compound	space group	theory	volume [Å³ per atom]
Gd$_2$SnO$_4$	Pnma	r²SCAN+rVV10	16.8
ZrW$_2$O$_7$	Pc	r²SCAN+rVV10	11.5